Simulation summary

compound & system & theory & remark & quadrupole coupling C_Q of ¹⁷O [MHz] \\
\hline
amorphous InGaZnO4 & O atom (bonded to 1 In and 2 Ga; 3.32 Å from the defect) at an O vacancy holding two H (charge +2; as one H on metal and a hydroxyl; the missing O was bonded to 2 In and 1 Zn; nearest metals In at 2.0 Å, In at 2.3 Å, Zn at 2.7 Å, Ga at 3.4 Å and Ga at 3.6 Å) & LAK on r²SCAN geometries & such values missed their lab check; a learned potential made the glass; the structure isn't a minimum in HSE06 & 5.39 \\